DFT results

Within r2SCAN+DMFT at 600 K with U = 3.9 eV and no U on the anions, paramagnetic, at long wavelengths, Ta2V4O9 [P-3c1] (u: 3.9, double counting: following, bands: r2scan, kelvin: 600, wavelength: 633) is found to have a long-wave refractive index by DMFT of 2.46.